ScAl₃ in Pm-3m, fluorine atoms inserted at random interstitial positions, 5.8 defects per 100 lattice sites, static lattice, directionally averaged by r2SCAN + Kubo-Greenwood on PBEsol geometries (remark: not checked against measurements; the interstitials may not be on their most stable site) -> residual resistivity ρ_0 68.5 μΩ cm, residual resistivity per unit defect concentration 12 μΩ cm per % of sites
Ta in Im-3m, random substitution of tantalum by ruthenium, 3.0 defects per 100 lattice sites, static lattice, directionally averaged by r2SCAN + Kubo-Greenwood on PBEsol geometries -> residual resistivity ρ_0 5.2 μΩ cm, residual resistivity per unit defect concentration 1.7 μΩ cm per % of sites
Ir in Fm-3m, randomly placed Ar atoms on Ir sites, 5.8 per 100 lattice sites, atoms at rest, averaged over directions by LDA + Kubo-Greenwood on PBEsol geometries -> residual resistivity ρ_0 29.0 μΩ cm, residual resistivity per unit defect concentration 5.0 μΩ cm per % of sites
amorphous Ta₆₀N₁₅O₂₅ (a-Ta₆₀N₁₅O₂₅), melt-quenched, static structure by r2SCAN + Kubo-Greenwood on PBEsol geometries (remark: this method missed its lab check on glasses; the true value may be far higher, owing to localization; a learned potential made the glass) -> residual resistivity 317 μΩ cm